DFT results

crystal	symmetry	case	method	remark	defect formation energy [eV]
CuAu-ordered In0.5Ga0.5P	P-4m2	neutral V_In center, relative to the pure elements, supercell of 32 atoms	PBE+D3	doubtful: it includes the strain energy of another functional's geometry	4.15
rhombohedral ordered Si0.5Ge0.5	R-3m	neutral V_Ge center, 64-atom supercell, Ge-rich conditions	PBEsol	doubtful	2.27
tetragonal RuNiAl3	I4mm	neutral V_Al center (next to 2 Al, 4 Ni and 4 Ru), relative to the pure elements, supercell of 25 atoms	PET-OMat-S (machine-learned potential)	-	3.01
hexagonal ordered W0.5Mo0.5S2	P-6m2	neutral Mo_i center, relative to the pure elements, supercell of 24 atoms	vdW-DF2	doubtful: it includes the strain energy of another functional's geometry	3.75
hexagonal Ga2AlN3	P63mc	neutral F_i center, relative to the pure elements, supercell of 36 atoms	SevenNet-l3i5 (machine-learned potential)	-	0.00
trigonal W2Mo	P-3m1	neutral V_Mo center, 27-atom supercell, Mo-rich conditions	LDA	doubtful: it includes the strain energy of another functional's geometry	3.48
Sr2GaTaO6	I4/m	neutral O vacancy (4-fold site), 30-atom cell, from the pure elements	LAK	doubtful: it includes the strain energy of another functional's geometry	5.99
open-framework Si (Si24)	-	neutral V_Si center (site 3 of 3), relative to the pure elements, supercell of 60 atoms	PBEsol	-	3.24
monoclinic GeSi2N4	Cc	neutral V_N center (site 3 of 4), relative to the pure elements, supercell of 28 atoms	PET-OMat-S+D3(BJ) (machine-learned potential)	-	4.84
Cu2CdSiSe4	I-4	neutral Cu vacancy (site 2 of 2), 32-atom cell, from the pure elements	PET-OMAD-S (machine-learned potential)	-	0.08
GeSb2STe3	-	neutral Sb-on-S antisite in a sheet, 28-atom cell, from the pure elements	revTPSS	doubtful: it includes the strain energy of another functional's geometry	1.06
pyrite-type NiS2	-	neutral Ni_S center, 24-atom supercell, Ni-rich conditions	PBEsol	-	0.70
L12 TiZn3	Pm-3m	neutral Ti_Zn center, 32-atom supercell, Ti-rich conditions	PBEsol	-	0.05
fluorite-type CoSi2	Fm-3m	neutral Co interstitial, 24-atom cell, Co-rich	r²SCAN	-	-0.12
Nb3VSe8	P3m1	neutral Nb vacancy (site 3 of 3), 36-atom cell, from the pure elements	PBE+D3(BJ)	-	4.60
cubic Ge3N4	I-43d	neutral N_i center, 28-atom supercell, Ge-rich conditions	rSCAN	doubtful: it includes the strain energy of another functional's geometry	4.65